Computed values

1. CaPdPtGe2 (space group P4/nmm, no. 129): PET-MAD-S 1.6 (machine-learned potential) B_0 92 GPa
2. Ga3Al5Sb8 (space group R3m): PET-MAD-S 1.6+D3(BJ) (machine-learned potential) B_0 52 GPa
3. La2Fe2CoPtB4 (space group C222): SevenNet-l3i5 (machine-learned potential) B_0 109 GPa
4. SrCaSi2N2 (space group P21/m, no. 11): PET-OMat-S (machine-learned potential) B_0 66 GPa
5. SrLaPd2As2 (space group P-3m1, no. 164): GGA-PBEsol B_0 85 GPa
6. Zr3Ti2Pt (space group Cmmm, no. 65): EAM (force field) (remark: doubtful: it relaxed to a cell whose proportions differ from the given one's by over 8%) B_0 121 GPa
7. Pb2CdSnTe4 (space group R3m, no. 160): MACE-MPA-0 (machine-learned potential) B_0 40 GPa
8. CaMgZn2Al (space group I-4m2, no. 119): GGA-PBEsol B_0 54 GPa
9. SrPb4Se5 (space group Immm, no. 71): PET-OMat-S (machine-learned potential) B_0 44 GPa
10. Ag2In2SeTe3 (space group C2, no. 5): PET-OMAD-S+D3(BJ) (machine-learned potential) B_0 47 GPa
11. ZrTi3Ni4Ge4 (space group P-43m, no. 215): PBE0 B_0 162 GPa
12. NiAl5 (space group P-3m1, no. 164): MACE-MPA-0 (machine-learned potential) B_0 91 GPa
13. Mg4Au3In (space group R-3m, no. 166): PET-OMat-S (machine-learned potential) B_0 68 GPa
14. Ca5PdAg4 (space group P4/mmm): PET-OMAD-S (machine-learned potential) B_0 44 GPa
15. LiAgCuPS4 (space group Aem2, no. 39): PET-OMat-S+D3(BJ) (machine-learned potential) B_0 60 GPa
16. Zn2HfO4 (space group Pbam, no. 55): SevenNet-0 (machine-learned potential) B_0 150 GPa
17. TiNb2Mo3 (space group Cmm2): PET-MAD-S 1.6 (machine-learned potential) B_0 148 GPa
18. Y6P2Sb3As (space group Cm, no. 8): PET-OMAD-S (machine-learned potential) B_0 73 GPa
19. SrSe3 (space group P-421m, no. 113): GGA-PBEsol B_0 41 GPa
20. Ti4MoC5 (space group R-3m, no. 166): GGA-PBEsol B_0 287 GPa
21. Zr4GaSi (space group P4/mcc, no. 124): GGA-PBEsol B_0 124 GPa
22. MnFe4Ni15 (space group P4/mmm, no. 123): PET-OMat-S (machine-learned potential) B_0 165 GPa
23. CdHg2Zn2Se5 (space group R3m, no. 160): GGA-PBEsol B_0 55 GPa
24. Ag3GeTe4 (space group Pmn21, no. 31): PET-OMAD-S (machine-learned potential) B_0 45 GPa
25. PtPd2In (space group P4/mmm, no. 123): PET-OMat-S (machine-learned potential) B_0 156 GPa
26. ScIn2Ga2N5 (space group Cm, no. 8): HSE06 hybrid DFT B_0 162 GPa
27. Ta4CrMn (space group Amm2): PET-OMat-S (machine-learned potential) B_0 208 GPa
28. Ta5Nb5C2N3 (space group P3m1, no. 156): GGA-PBEsol B_0 263 GPa
29. CoPtPdNi (space group I-4m2, no. 119): PET-OMat-S (machine-learned potential) B_0 173 GPa
30. Ir2B3 (space group P63/mmc, no. 194): PET-OMat-S (machine-learned potential) B_0 275 GPa
31. CdZn4S5 (space group Imm2, no. 44): Stillinger-Weber (force field) B_0 76 GPa
32. LuTeH (space group P-6m2, no. 187): SevenNet-l3i5 (machine-learned potential) B_0 90 GPa